Calculated properties

r²SCAN ΔSCF on r²SCAN+rVV10 geometries predicts that a Ru atom (bonded to 10 C) of intact adsorbed (benzene)(1,3-cyclohexadiene)ruthenium on Ru(0001) surface with a 1/4 ML p(2×2) oxygen adlayer in hcp hollow sites (θ = 0.99 nm⁻²) (remark: its lab check passed, but had no case like this; less sure for a transition metal in a compound) has a core-level Ru 3d5/2 binding energy (from the Fermi level, calibrated to one measured line) of 279.95 eV, a core-level Ru 3d5/2 binding-energy shift (relative to the substrate's own line) of -0.04 eV, an initial-state part of the Ru 3d5/2 shift (relative to the substrate's own line) of -1.17 eV and a final-state (screening) part of the Ru 3d5/2 shift (relative to the substrate's own line) of 1.13 eV.

RPBE ΔSCF on r²SCAN+rVV10 geometries gives a surface Ru atom (bonded to H, 6 Al and 4 Ru, and to C of the adsorbate; 0.1 Å above the adsorbate-free surface's top heavy atom; one of 2 alike) beside reacted Ru(EtCp)2 (split into C14H17Ru (on Al and Ru) and H (on Ru)) on clean RuAl(110) surface (θ = 1.00 nm⁻²) (remark: its lab check passed, but had no case like this; its calibration, in a metal, may not carry over; other products may be lower) a core-level Ru 3d5/2 binding energy (from the Fermi level, calibrated to one measured line) of 278.88 eV.